Computed values

Calculations on ScIr3Ge7 (No. 167) with r²SCAN yield a field gradient Vzz (Ir) of 6.77 ×10²¹ V/m², a field gradient's asymmetry (Ir) of 0.53, a quadrupole coupling size (Ir) of 134 MHz and a highest NQR line (Ir) of 69.8 MHz. Calculations on Co3Ni12Ir (No. 123) with r²SCAN yield a field gradient Vzz (Ir) of -3.59 ×10²¹ V/m², a field gradient's asymmetry (Ir) of 0.00, a quadrupole coupling size (Ir) of 70.7 MHz and a highest NQR line (Ir) of 35.4 MHz.